Computed values

A Cu-for-Al substitution in rhombohedral LaAlO3 [R-3c] (net spin 0 μB at charge +2 and 1 μB at charge +1) was studied in r2SCAN + one-dimensional multiphonon theory with HSE06 coupling (remark: the spin is unsure; one charge would lose its carrier to a band; the carrier changes its orbital on the way; such values missed their lab check badly, and real capture can be far faster), where its hole trapping cross-section at 300 K, direct multiphonon mechanism, trap charge +1 before capture equals 6.4e-20 cm². Within PBEsol on HSE06 geometries, the complex formed by a Ti-for-Hf substitution and an O monovacancy in orthorhombic HfO2 [Pca21] (charge +1, spin 1/2, on the O site with 4 Hf at a mean 2.18 Å, about C1 symmetry, nucleus: Ti with 6 O at 1.91 to 2.30 Å, part of the defect and with the most spin) (remark: the electron may be partly the host's own) is found to have a local spin population from Voronoi analysis of 0.730 electrons. SiICH2CHCH2* → SiCH2CHCH2* + I* on the Ni/Si-terminated NiSi(010) surface (lattice parameters b < a < c) was studied in RPBE//rev-vdW-DF2 (remark: not checked against measurements), where its ΔE of reaction with adsorbates at infinite separation equals 0.00 eV. A C atom (in C2H8NSi; bonded to 3 H and N; one of 2 alike) of reacted SiH3(NMe2) (split into C2H8FNSi (with F from the slab, with no bond to the surface) and H (on Si)) on Si(100)-(2×1) with the dangling bond of every dimer atom saturated by one F (coverage 0.85 per nm²) was studied in r2SCAN ΔSCF on r2SCAN+rVV10 geometries (remark: not checked against measurements; other products may be lower), where its core-level C 1s binding-energy shift (relative to C bonded to 3 H and N in gaseous SiH3(NMe2)) equals -0.14 eV, its initial-state part of the C 1s shift (relative to C bonded to 3 H and N in gaseous SiH3(NMe2)) equals 0.97 eV and its final-state (screening) part of the C 1s shift (relative to C bonded to 3 H and N in gaseous SiH3(NMe2)) equals -1.11 eV. A Se-for-P substitution in zinc-blende AlP [F-43m] (in the growth that favours it most, with chemical potentials relative to the elements of -1.68 eV for Se and -1.49 eV for P) was studied in r2SCAN with HSE06 band edges + a hydrogenic model with r2SCAN's band mass (remark: not checked against measurements), where its ΔEf(q = 0) with the Fermi energy at the VBM equals 0.83 eV. Within harmonic transition-state theory on optB88-vdW//rev-vdW-DF2, the dissociation of Al(N(CH3)2)2(Me-amd)* into Al(N(CH3)2)2* and Me-amd* on Al/Ru-terminated RuAl(110) (Me-amd: N,N'-dimethylacetamidinate) (remark: the same calculation in rev-vdW-DF2 missed its lab check on barriers) is found to have a log₁₀ of the forward rate constant kf (s⁻¹) at 200 °C of 10.2, a log₁₀ of the forward rate constant kf (s⁻¹) at 300 °C of 10.8, a log₁₀ of the forward rate constant kf (s⁻¹) at 400 °C of 11.3, a log10(k_rev/s⁻¹) at 300 °C, per site at unit coverages of 8.3 and a common logarithm of the reaction probability per molecule striking the surface from the gas at 300 °C of 0.0. Within DD-RSH-CAM, a B-for-Mg substitution in cubic ordered Mg0.125Zn0.875Se [F-43m] (an ordered alloy) is found to have a shortest B–Se bond length, q = +1 of 2.11 Å, an off-center displacement of B (charge state +1) of 0.00 Å, a shortest B–Se bond length, q = -1 of 2.05 Å and an off-center displacement of B (charge state -1) of 1.26 Å. Within ωB97M-V/SMD//B3LYP-D4, the cleavage of the Ge–Ge bond in the Ge cluster model Ge(GeH3)(OH)2-GeH3 by aqueous HF2⁻ (6 further explicit waters, etchant at 1 mol/L, associative path) (remark: this method missed its lab check; the change with temperature is unreliable; ωB97M-V's barriers for Ge and SiGe are far above those from measured etch rates) is found to have a Gibbs free energy barrier at 80 °C (largest rise from the reactants or any preceding minimum) of 134.5 kJ mol⁻¹ and a log10 of the Eyring rate constant per bond (s⁻¹) at 80 °C and 1 M etchant of -7.0. Within r2SCAN, an In atom (bonded to 6 O; 3.82 Å from the defect) (the higher in coupling of 2 such) at an O vacancy (charge 0; the missing O was bonded to 3 In; nearest metals In at 2.3 Å, In at 2.3 Å, In at 2.4 Å, In at 2.8 Å and In at 3.2 Å) in amorphous In-Zn-O with In:Zn = 5:1 (remark: such values missed their lab check, which had only other elements; a learned potential made the glass; the sign means little, as η is near 1) is found to have a ¹¹⁵In C_Q of -166 MHz and a η (EFG) of 0.95. The etch step NF3(g) → F (on 1 Ti) + F (on 2 Ti) + NF (on 1 O), which frees NOF, with the surface's Ti-O and Ti-O parted (NF3 breaking its N-F bond) on clean (101) surface of anatase TiO2 (1.16 nm² cell) was studied in transition-state theory on RPBE//r2SCAN+rVV10 (remark: not checked against measurements), where its log10 of the gas-surface reaction rate per open site in s⁻¹ at 1 Torr and 25 °C, gas phase as the initial state equals -14.9, its log10 of the gas-surface reaction rate per open site in s⁻¹ at 1 Torr and 250 °C, gas phase as the initial state equals -7.8 and its log10 of the gas-surface reaction rate per open site in s⁻¹ at 1 Torr and 600 °C, gas phase as the initial state equals -3.8. Within DD-PBE0 on HSE06 geometries, interstitial H next to interstitial H in ZrSiO4 [I41/amd] (charge -1, spin 1/2, about C1 symmetry) (remark: this charge is never the stable one) is found to have a net spin magnetization summed over all H sites of 0.10 electrons, a net spin magnetization summed over all O sites of 0.17 electrons, a net spin magnetization summed over all Si sites of 0.02 electrons and a net spin magnetization summed over all Zr sites of 0.71 electrons. A Pt-for-In substitution in cubic ordered In0.25Al0.75As [P-43m] (an ordered alloy) was studied in r2SCAN with HSE06 band edges (remark: spin-orbit coupling matters here, and is left out; less sure for a partly filled d or f shell), where its (+1/0) CTL above the VBM equals 0.55 eV, its donor ionization energy (+1/0) equals 1.61 eV, its acceptor ionization energy (0/-1) equals 1.19 eV, its (0/-1) CTL below the CBM equals 0.96 eV, its (-1/-2) CTL above the VBM equals 1.66 eV and its (-1/-2) CTL below the CBM equals 0.49 eV.